First-principles data

compound, system, functional, remark, calculated energy band gap (counting any defect levels) [eV]
layered hexagonal (held flat) Al0.75Sc0.25N with Ga on 8.33% of the cation sites, "clamped to the wurtzite phase's (0001) plane at +1% biaxial strain, one quasi-random Al32Sc12Ga4N48 cell", HSE06 on r2SCAN+rVV10 geometries, this method missed its lab check, 2.9
wz-Zn₀.₆₇Mg₀.₃₃O with a cation-site Ca concentration of 4.17%, "fully relaxed, single Zn₃₀Mg₁₆Ca₂O₄₈ SQS", DFT (r2SCAN), the same calculation in HSE06 missed its lab check, 2.2